Pd₅Au₂Te (I4/mmm); r2SCAN; mean interband ε2 from 800 to 2500 nm: 33
C₂₅H₂₇N₃O₄ (P1); r²SCAN+rVV10; hole mass (at 3° from a): 2.9 m_e; hole mass (at 2° from b): 6.8 m_e
Mg₃₀CoCrO₃₂ (P4/mmm); r²SCAN+U; mean Bader charge (Mg): 1.74 e; mean Bader charge (Co): 0.69 e; mean Bader charge (Cr): 1.82 e; mean Bader charge (O): -1.71 e
Rh2PdSb (I4/mmm); r2SCAN; resistivity times mean free path along worst axis: 10.9 ×10⁻¹⁶ Ω m²